Compound; System; Functional; Remark; Result
Al0.25Ga0.75N grown pseudomorphically on GaN(0001); "Ga atom (bonded to 3 N at 1.93 to 1.94 Å; 2.0 Å from the defect's centre; 3.6 Å into the GaN from the interface at the Ga face (0001) of GaN) at an N vacancy (charge +1; 4.2 Å into the GaN from the interface at the Ga face (0001) of GaN) in a stack"; HSE06 ΔSCF; "atoms' shifts narrowly missed their lab check; one small model of the interface; the alloy is an ordered stand-in"; shift in the gallium 2p core-electron binding energy from its mean inside the pristine GaN 0.63 eV
amorphous Ga-Zn-O with Ga:Zn = 5:1; "Ga atom (with a share of the trapped electrons; neighbours O at 1.89, 1.93 and 1.96 Å; H at 2.13 Å; nearest metal Ga at 2.51 Å; 1.59 Å from the defect) at an O vacancy holding one H (charge -1; as H on metal; the missing O was bonded to 3 Ga; nearest metals Ga at 1.6 Å, Ga at 2.1 Å, Ga at 2.2 Å, Zn at 3.2 Å and Ga at 3.6 Å)"; r2SCAN ΔSCF; "not checked against measurements; a learned potential made the glass; metals trap two of the electrons; without the cell's charged background, about 0.2 eV higher per unit of positive charge"; Ga 2p BE shift vs. mean Ga BE of the defect-free film -0.24 eV
amorphous Ga-Zn-O with Ga:Zn = 2:1; "Ga atom (neighbours O at 1.84, 1.84 and 1.93 Å; H at 1.55 Å; nearest metal Ga at 2.70 Å; 1.55 Å from the defect) at an O vacancy with one H 3.4 Å away (charge +1; as H on metal; the missing O was bonded to 2 Ga and 1 Zn; the metals nearest to the vacant site are Ga at 1.7 Å, Ga at 2.0 Å, Zn at 2.1 Å, Ga at 3.3 Å and Zn at 3.4 Å)"; r2SCAN ΔSCF; "not checked against measurements; a learned potential made the glass; without the cell's charged background, about 0.2 eV higher per unit of positive charge"; Ga 2p BE shift vs. mean Ga BE of the defect-free film -0.34 eV
ZB gallium(III) arsenide; interstitial platinum atom, charge 0, atom: Ga with 4 As at 2.41 to 2.64 Å and 1 Pt at 2.46 Å, 2.5 Å from the defect; HSE06 ΔSCF on r2SCAN geometries; "such values missed their lab check, which had only other elements; one k-point can split like atoms by about 0.3 eV"; Ga 2p core-level shift relative to the perfect crystal -0.12 eV
corundum (aluminum oxide); pair made of a gallium substitutional on aluminum and a silicon substitutional on aluminum, charge -1, atom: Ga with 6 O at 2.10 to 2.58 Å, part of the defect; HSE06 ΔSCF on r2SCAN geometries; such values missed their lab check, which had only other elements; Ga 2p core-level binding energy shift relative to substitutional Ga on the Al site in charge state 0 -2.64 eV
amorphous In-Ga-O with In:Ga = 1:2; "Ga atom (with a share of the trapped electrons; neighbours O at 1.92, 1.94 and 1.95 Å; nearest metal Ga at 2.68 Å; 1.64 Å from the defect) at an O vacancy (charge 0; the missing O was bonded to 3 Ga; nearest metals Ga at 1.5 Å, Ga at 1.6 Å, Ga at 2.6 Å, In at 3.1 Å and Ga at 3.4 Å)"; HSE06 ΔSCF on r2SCAN geometries; "not checked against measurements; a learned potential made the glass"; Ga 2p BE shift vs. mean Ga BE of the defect-free film -0.73 eV
a-Ga2O3; "Ga atom (with a share of the trapped electrons; neighbours O at 1.89, 1.91 and 2.00 Å; nearest metal Ga at 2.46 Å; 2.48 Å from the defect) at interstitial H (charge -1; as a hydroxyl; nearest metals Ga at 2.5 Å, Ga at 2.6 Å, Ga at 3.1 Å, Ga at 3.1 Å and Ga at 3.2 Å)"; r2SCAN ΔSCF; "not checked against measurements; a learned potential made the glass; metals trap two of the electrons; includes a lasting rearrangement of the glass; without the cell's charged background, about 0.2 eV higher per unit of positive charge"; Ga 2p BE shift vs. mean Ga BE of the defect-free film -0.80 eV
amorphous InGaZnO_x (In/Ga/Zn molar ratio 2/3/1); "Ga atom (neighbours O at 1.84, 1.89 and 1.90 Å; H at 1.62 Å; nearest metal Ga at 3.01 Å; 1.62 Å from the defect) at an O vacancy holding two H (charge +2; as one H on metal and a hydroxyl; the missing O was bonded to 1 In, 2 Ga and 1 Zn; nearest metals Ga at 1.8 Å, Ga at 2.3 Å, In at 2.4 Å, Zn at 2.8 Å and Ga at 3.4 Å)"; LAK ΔSCF on r2SCAN geometries; "not checked against measurements; a learned potential made the glass; without the cell's charged background, about 0.2 eV higher per unit of positive charge"; Ga 2p BE shift vs. mean Ga BE of the defect-free film -0.01 eV
amorphous InGaZnO_x (In/Ga/Zn molar ratio 1/3/6); nearest metal to an H on metal at an O vacancy holding two H (charge +2); HSE06 ΔSCF on r2SCAN geometries; "not checked against measurements; a learned potential made the glass; without the cell's charged background, about 0.2 eV higher per unit of positive charge; some sites aren't minima in HSE06; some sites include a lasting rearrangement of the glass"; "Ga 2p core-level shift (CLS) averaged over 6 Ga sites and referenced to the mean Ga binding energy in the defect-free film 0.43 eV; Ga 2p XPS binding-energy shift from the element's average in the defect-free film (lowest of 6 sites occupied by Ga) 0.10 eV; shift in Ga 2p core-electron binding energy (ΔCEBE) from the Ga average of the film without defects, maximum of 6 gallium sites 0.73 eV"
Al2O3/GaN(0001); "Ga atom (bonded to 1 H at 1.65 Å and 3 N at 1.93 to 1.95 Å; bonded to the added H; 0.9 Å into the GaN from the interface at the Ga face (0001) of GaN) at an O vacancy with added H (charge +1; 0.7 Å into the amorphous Al2O3 from the interface at the Ga face (0001) of GaN) in a stack"; HSE06 ΔSCF; "atoms' shifts narrowly missed their lab check; one small model of the interface; the glass has partly ordered"; shift in the gallium 2p core-electron binding energy from its mean inside the pristine GaN 0.47 eV
amorphous InGaZnO_x (In/Ga/Zn molar ratio 2/1/2); metal with a share of the trapped electrons at an O vacancy (charge 0); HSE06 ΔSCF on r2SCAN geometries; "not checked against measurements; a learned potential made the glass; some sites may ionize in a larger cell; some sites include a lasting rearrangement of the glass"; "Ga 2p core-level shift (CLS) averaged over 16 Ga sites and referenced to the mean Ga binding energy in the defect-free film -0.33 eV; Ga 2p XPS binding-energy shift from the element's average in the defect-free film (lowest of 16 sites occupied by Ga) -1.00 eV; shift in Ga 2p core-electron binding energy (ΔCEBE) from the Ga average of the film without defects, maximum of 16 gallium sites 0.14 eV; site-to-site variation (1σ) in the Ga 2p core-level shift across the 16 sites where the atom in question is Ga 0.30 eV; Ga 2p BE shift vs. the defect-free film's Ga mean (average of the 13 sites with 3 O as bonded neighbors) -0.37 eV"
amorphous InGaZnO_x (In/Ga/Zn molar ratio 3/1/2); "Ga atom (with a share of the trapped electrons; neighbours O at 1.88, 1.88, 2.08 and 2.14 Å; nearest metal In at 2.71 Å; 1.79 Å from the defect) at an O vacancy with one H 2.3 Å away (charge -1; as H on metal; the missing O was bonded to 3 In and 1 Ga; the metals nearest to the vacant site are Ga at 1.8 Å, In at 2.1 Å, In at 2.3 Å, In at 2.7 Å and Zn at 3.0 Å)"; HSE06 ΔSCF on r2SCAN geometries; "not checked against measurements; a learned potential made the glass; the structure isn't a minimum in HSE06; it may ionize in a larger cell; metals trap two of the electrons, and in HSE06 such forms are almost never as stable as charge +1; without the cell's charged background, about 0.2 eV higher per unit of positive charge"; Ga 2p BE shift vs. mean Ga BE of the defect-free film -0.93 eV
amorphous HfO2 on amorphous InGaZn4O7; "Ga atom (bonded to 4 O at 1.83 to 1.88 Å; 3.4 Å from the defect's centre; 4.5 Å into the amorphous InGaZn4O7 from the interface) at N on O's site with added H (charge +6; 4.0 Å into the amorphous InGaZn4O7 from the interface) in a stack"; HSE06 ΔSCF; "atoms' shifts narrowly missed their lab check; one small model of the interface; includes a wider rearrangement of the stack; an unsure alignment; atoms move off their sites"; Ga 2p core-electron binding energy shift (ΔCEBE), zeroed at the interior average of the amorphous InGaZn4O7 film without the defect 0.20 eV
amorphous InGaZnO_x (In/Ga/Zn molar ratio 1/4/1); nearest metal to an H on metal at an O vacancy holding two H (charge +2); LAK ΔSCF on r2SCAN geometries; "not checked against measurements; a learned potential made the glass; without the cell's charged background, about 0.2 eV higher per unit of positive charge; some sites include a lasting rearrangement of the glass"; "Ga 2p core-level shift (CLS) averaged over 7 Ga sites and referenced to the mean Ga binding energy in the defect-free film 0.11 eV; Ga 2p XPS binding-energy shift from the element's average in the defect-free film (lowest of 7 sites occupied by Ga) -0.31 eV; shift in Ga 2p core-electron binding energy (ΔCEBE) from the Ga average of the film without defects, maximum of 7 gallium sites 0.49 eV"
InGaZnO4 (amorphous, low density, 4.75 g/cm³); metal with a share of the trapped electrons at an O vacancy (charge 0); LAK ΔSCF on r2SCAN geometries; "not checked against measurements; a learned potential made the glass; some sites aren't minima in HSE06; some sites include a lasting rearrangement of the glass"; "Ga 2p core-level shift (CLS) averaged over 18 Ga sites and referenced to the mean Ga binding energy in the defect-free film -0.45 eV; Ga 2p XPS binding-energy shift from the element's average in the defect-free film (lowest of 18 sites occupied by Ga) -0.92 eV; shift in Ga 2p core-electron binding energy (ΔCEBE) from the Ga average of the film without defects, maximum of 18 gallium sites -0.03 eV; site-to-site variation (1σ) in the Ga 2p core-level shift across the 18 sites where the atom in question is Ga 0.30 eV; In 3d core-level shift (CLS) averaged over 34 In sites and referenced to the mean In binding energy in the defect-free film -0.24 eV; In 3d XPS binding-energy shift from the element's average in the defect-free film (lowest of 34 sites occupied by In) -1.03 eV"
amorphous In-Ga-Zn oxide (In:Ga:Zn = 1:1:2); "Ga atom (with a share of the trapped electrons; neighbours O at 1.84, 1.89 and 1.93 Å; nearest metal Ga at 2.44 Å; 1.74 Å from the defect) at an O vacancy holding one H (charge -1; as H on metal; the missing O was bonded to 2 Ga and 1 Zn; nearest metals Ga at 1.5 Å, Ga at 1.7 Å, Zn at 2.1 Å, Zn at 3.2 Å and Zn at 3.4 Å)"; r2SCAN ΔSCF; "not checked against measurements; a learned potential made the glass; metals trap two of the electrons, and in HSE06 such forms are almost never as stable as charge +1; without the cell's charged background, about 0.2 eV higher per unit of positive charge"; Ga 2p BE shift vs. mean Ga BE of the defect-free film -0.76 eV